Computed values

Q: What does a collision-limit estimate on ωB97M(2)//PBE0-D3(BJ) give for the gas-phase reaction Co(triaz)3 → Co(triaz)2 + triaz (triaz: 1,3-diisopropyltriazenido) (remark: not checked against measurements; the functionals disagree widely; far from the other functionals; a ground state's spin is unsure)?
A: The log10 of an upper bound on the high-pressure rate constant in s⁻¹ (200 °C) is -7.2, the log10 of an upper bound on the high-pressure rate constant in s⁻¹ (300 °C) is -1.6 and the log10 of an upper bound on the high-pressure rate constant in s⁻¹ (400 °C) is 2.4.

Task: estimate the result of a collision-limit estimate on CCSD(T)//PBE0-D3(BJ) for the gas-phase reaction VBr4 → VBr3 + Br (remark: not checked against measurements; the program warned about an electronic state).
Answer: log10 of an upper bound on the high-pressure rate constant in s⁻¹ (200 °C) -9.6, log10 of an upper bound on the high-pressure rate constant in s⁻¹ (300 °C) -4.9 and log10 of an upper bound on the high-pressure rate constant in s⁻¹ (400 °C) -1.6

Task: estimate the result of a collision-limit estimate on ωB97M(2)//PBE0-D3(BJ) for the gas-phase reaction Hf(NEtMe)(OMe)3 → Hf(OMe)3 + NEtMe (remark: not checked against measurements).
Answer: log10 of an upper bound on the high-pressure rate constant in s⁻¹ (200 °C) -21.5, log10 of an upper bound on the high-pressure rate constant in s⁻¹ (300 °C) -14.2 and log10 of an upper bound on the high-pressure rate constant in s⁻¹ (400 °C) -9.0